Crystal & Symmetry & System & Theory & Remark & Result \\
\hline
ordered In$_{0.5}$Ga$_{0.5}$Bi (110) surface & C2/m & 12.8 Å thick layer & mBEEF & - & work function 4.22 eV \\
Ti$_{2}$In$_{2}$O$_{7}$ & C2/m & phosphorus replacing oxygen (2-fold site), on 1 of 21 sublattice sites & vdW-DF & - & total magnetic moment per cell 1 μ_B; maximum site-projected spin moment 0.729 μ_B \\
CuCo$_{4}$ (0001) surface & R$\bar{3}$m & 10.1 Å thick layer & MEAM (force field) & - & surface formation energy 2.09 J/m2 \\
LaNa$_{2}$O$_{6}$I & R$\bar{3}$ & chlorine replacing oxygen, on 1 of 18 sublattice sites & HSE06 & doubtful: a label or description may not fit the structure that was computed & mean nearest-neighbor distance d$_{NN}$ of the dopant site 2.615 Å \\